We ran WC on K$_2$Al$_2$Se$_3$S (space group P1) and found that its reciprocal of the direction-averaged inverse hole effective mass is 2.323 m₀ and its formation energy referenced to the C2 phases of KAlS$_2$ and KAlSe$_2$ is 2.794 meV atom⁻¹.